crystal, case, theory, remark, "binding energy of 2 H relative to free atoms (positive = bound), with the Fermi level at the valence band maximum of amorphous InGaZnO4 [eV]", "energy released on binding 2 free H atoms, for E_F at mid-gap of amorphous InGaZnO4 [eV]"
"near-interfacial V_O defect containing 2 added H atoms, a-Al2O3 on a-InGaZnO4", "6.6 Å deep in a-InGaZnO4, measured from interface 2", HISS, one site in one model; a lower structure may be missing; the passivant doesn't stay bonded at the defect; a nearby site is lower; a lower state of another sort isn't counted; an unsure charge correction; not checked against measurements, 11.88, 8.33